DFT results

Formula, Space group, System, Theory, Remark, Result, measured
Cr3N, P6322, "biaxial ε_∥ = -1.5%, (0001) plane", PBEsol+DMFT, -, largest paramagnetic-state d-shell local moment at long times 0.327 μ_B; largest equal-time local magnetic moment of any d shell 2.039 μ_B; mass enhancement m*/m 1.441, -
ZnGa2SnO6, P-3m1, -, r2SCAN+D3(BJ), without LO-TO splitting, highest Γ-point phonon frequency 814 cm-1, -
SrAgCuGe2, I-4m2, -, revTPSS, -, D(E) averaged from about 0.2 eV below to about 0.2 eV above E_F 0.304 states/eV per atom, -
palmierite-type Ba3Nb2O8, -, "biaxial ε_∥ = -2.4%, (0001) plane", HISS, -, computed E_g 6.97 eV, -
C15 Laves phase TaV2, -, -, HISS, -, computed E_g 0.00 eV, "band gap = 0 eV (C-15, a metal, no gap)"
K4ZnNiSe4, C2/m, -, LAK, -, electron effective mass 0.81 m0, -
CsNdO2, R-3m, at 8 GPa, PBEsol, "doubtful: the run may have ended in a false, metastable or unconverged electronic or spin state; without LO-TO splitting", highest Γ-point phonon frequency 447 cm-1, -
CsBeBr3, C2/m, -, HSE06, -, computed E_g 6.01 eV, -
Y2In, P63/mmc, -, vdW-DF3-opt2, -, D(E) averaged from about 0.2 eV below to about 0.2 eV above E_F 1.444 states/eV per atom, -
GaAlAsSb, Pmm2, pressurized to 1.5 GPa, r²SCAN, -, lattice constant a 4.154 angstrom; cell parameter along the b axis 4.157 angstrom; lattice constant c 5.873 angstrom; D_calc 4.804 g/cm^3; mean NN distance 2.510 angstrom; d_min(As–first shell) 2.475 angstrom, -
AgCNS, C2/c, pressurized to 16 GPa, BLYP, -, one-third of the trace of the high-frequency dielectric tensor 7.050; isotropically averaged refractive index n(λ → ∞) 2.655, -
copper metasilicate, Pmma, -1.5% uniaxial strain parallel to [010], r2SCAN+rVV10, not the ground state, magnetic moment per atom 0.20 Bohr magnetons per atom, -
SnSi5N8, Pm, -, r2SCAN+SOC, -, formation energy -0.94 eV/atom, -
In2AlGaB2P6, P1, -, M06-SX, -, computed E_g 1.28 eV, -
Pb2SeTe, P4/nmm, -, LDA, -, volume 30.3 Å³ per atom, -
NaMnSe2, I-4m2, -, PBEsol+DMFT, -, largest paramagnetic-state d-shell local moment at long times 3.920 μ_B; largest equal-time local magnetic moment of any d shell 4.058 μ_B, -
AuHS, Aem2, -, rev-vdW-DF2, -, computed E_g 1.81 eV, -
Ga5As4Sb, I-4m2, -, r²SCAN, -, volume 23.9 Å³ per atom, -
HgMgSe2, Cm, pressurized to 4 GPa, r²SCAN, without LO-TO splitting, highest Γ-point phonon frequency 322 cm-1, -
CsVOBr2Cl2, C2, -, r²SCAN, -, formation energy -1.76 eV/atom, -
AuCd-type NbPt, -, -, HSE12s, -, D(E) averaged from about 0.4 eV below to about 0.4 eV above E_F 0.692 states/eV per atom, -
InGaSSe, R3m, "biaxial ε_∥ = -1%, (0001) plane", rev-vdW-DF2, -, E(ε) − E(0) 1.717 meV atom⁻¹; half-trace of the in-plane stress tensor (compression negative) -0.957 GPa, -
NaLi2SbBr6, R-3, -, LDA, -, volume 26.1 Å³ per atom, -
SrSnTe2, R-3m, -, PBEsol, -, electron effective mass 0.19 m0, -